Computed values

When trigonal KAg(CN)$_{2}$ (P-31c, trigonal) is calculated with HSE06, the optical permittivity ε$_{opt}$ is 2.24, the lowest zone-center optical phonon frequency is 23 cm-1 and the highest Γ-point phonon frequency including LO–TO splitting is 2249 cm-1.

When rhombohedral TlMg$_{2}$SbTe$_{4}$ (R-3m, rhombohedral) is calculated with r2SCAN+rVV10 (remark: without LO-TO splitting), the top zone-centre optical mode is 221 cm-1.

We ran the Bethe-Salpeter equation (on r2SCAN's bands) on orthorhombic MgH$_{2}$ (Pbcn, orthorhombic) and found that its Bethe-Salpeter binding energy E$_{b}$ of the first singlet exciton is 0.460 eV and its splitting between the lowest singlet and the first non-dark singlet is 0.000 meV.

We ran isotropic Eliashberg theory in PBEsol on Ba2CaSi (P4/nmm) and found that its superconducting T$_{c}$ within the isotropic approximation to Eliashberg theory is 0.0 K.

We ran r2SCAN+rVV10 on orthorhombic HfGeTe$_{4}$ (Cmc2$_{1}$, orthorhombic) and found that its calculated Kane energy E$_{P}$ of the lowest direct interband transition is 0.04 eV.

When tetragonal CaNi$_{2}$Ge$_{2}$ (I4/mmm, tetragonal) is calculated with r²SCAN, the net magnetization is 0.00 μB per atom.

When LiMgAuIn (F-43m) is calculated with r²SCAN, the formation energy per atom is -0.51 eV/atom.

When tetragonal SiS$_{2}$ is calculated with PBEsol, the formation energy per atom is -0.65 eV/atom. Experiment gives SiS2 (Ibam) a formation enthalpy of -250.6 kJ/mol (298 K).

We ran r²SCAN on monoclinic HgNbVO$_{6}$ (C2/m, monoclinic) and found that its optical permittivity ε$_{opt}$ is 4.83.

When CaLaRh2P2 (Imm2) is calculated with r²SCAN, the net magnetization is 0.00 μB per atom.

When orthorhombic Rb$_{2}$ZrO$_{3}$ (Cmc2$_{1}$, orthorhombic) is calculated with r²SCAN, the formation energy per atom is -2.58 eV/atom.

When Pa5AlSb3 (P63/mcm) is calculated with r2SCAN+rVV10, the incompressibility is 108 GPa.

We ran PBEsol on orthorhombic Pt$_{3}$Ga$_{2}$Al$_{3}$Si (Imm2, orthorhombic) and found that its D$_{calc}$ is 9.13 g/cm^3 and its density of states at the Fermi level is 0.38 per eV per atom.

We ran rev-vdW-DF2 on PbThI6 (R3) and found that its E$_{compound}$ − E$_{competing}$ phases is 11 meV atom⁻¹.

When NSr₂Tl (#63) is calculated with rev-vdW-DF2, the calculated band-gap energy is 0.00 eV.

When rhombohedral LiCu$_{3}$S$_{8}$ (R-3, rhombohedral) is calculated with r²SCAN, the middle principal plasma frequency normalised by the highest is 1, the imaginary part of the interband dielectric function averaged over 800–2500 nm is 12.1, the mean absorption cross section per unit volume of a small sphere in water at wavelengths from 700 to 1350 nm is 26.1 μm² per μm³ and the mean absorption cross section per unit volume of a small sphere in water at wavelengths from 400 to 700 nm is 13.5 μm² per μm³.

When hexagonal WO$_{3}$ (P6$_{3}$, hexagonal) is calculated with r²SCAN, the potential well depth ΔE of the polar state is 17.0 meV atom⁻¹ and the polarization switching barrier is 17.0 meV atom⁻¹.

When tetragonal Tl$_{4}$BaS$_{3}$ (I4/mcm, tetragonal) is calculated with r²SCAN, the maximum eigenvalue of the hole effective-mass tensor is 0.46 m₀, the vertical energy spacing from the valence band edge to the next band below is 0.86 eV, the minimum energy separation to the next conduction band for states near the CBM is 0.56 eV and the minimum VB1–VB2 splitting over states near the VBM is 0.64 eV.

When monoclinic ZnHfF$_{6}$ (C2/m, monoclinic) is calculated with r²SCAN, the net magnetization is 0.00 μB per atom.

When orthorhombic Li$_{2}$PtH$_{3}$ (Immm, orthorhombic) is calculated with r²SCAN, the r2SCAN square-wire resistivity ρ (w = 8 nm, T = 300 K) is 7.7 μΩ cm.

We ran anisotropic Eliashberg theory in PBEsol on HfZr2N3 (P-3m1) and found that its superconducting critical temperature T$_{c}$ (anisotropic Migdal–Eliashberg) is 7.9 K.

When trigonal BaZnAsH (P-3m1, trigonal) is calculated with HSE06+D3, the formation energy per atom is -0.86 eV/atom.

When MgSc$_{2}$S$_{4}$ thiospinel is calculated with r²SCAN, the low-frequency dielectric constant is 13.9.

We ran r²SCAN on double perovskite LiLa$_{2}$SbO$_{6}$ and found that its optical permittivity ε$_{opt}$ is 4.14, its lowest zone-center optical phonon frequency is 75 cm-1, its highest Γ-point phonon frequency including LO–TO splitting is 668 cm-1 and its mean polar phonon frequency is 167 cm-1.

We ran r²SCAN on tetragonal ThRh$_{2}$Ge$_{2}$ (I4/mmm, tetragonal) and found that its current spin polarisation (positive for majority spin) is 0.0 %.

We ran PBEsol on monoclinic BaAg$_{2}$CuTe$_{3}$ (C2/m, monoclinic) and found that its atomic volume is 25.9 Å³/atom.

We ran r2SCAN, for the best-conducting or the mean polarisation on tetragonal CaPt$_{2}$Ge$_{2}$ (I4/mmm, tetragonal) and found that its energy of the lowest-lying plasmon mode for the most conducting or the mean polarization is 15.06 eV.

When hexagonal La$_{2}$O$_{2}$S (P-3m1, trigonal) is calculated with HSE06, the calculated E$_{g}$ (direct) is 4.42 eV, the D$_{calc}$ is 5.77 g/cm^3 and the E$_{compound}$ − E$_{competing}$ phases is -117 meV atom⁻¹. As measured, it has a density of 5.81 g/cm³ (hexagonal).

When C15 TiCo2 (Fd-3m) is calculated with r2SCAN, from the Fermi surface, the ⟨ħω_p⟩ is 3.28 eV.

When rhombohedral La$_{2}$ON (R-3m, rhombohedral) is calculated with r²SCAN, the electrical resistivity at 300 K is 18.8 μΩ cm.

When rhombohedral YHCl (R-3m, rhombohedral) is calculated with r2SCAN+rVV10, the atomic volume is 18.4 Å³/atom.

We ran r2SCAN, averaged at 300 K on tetragonal Ba$_{2}$FeNbO$_{6}$ (P4/mmm, tetragonal) and found that its average effective mass of holes is 1.09 m₀.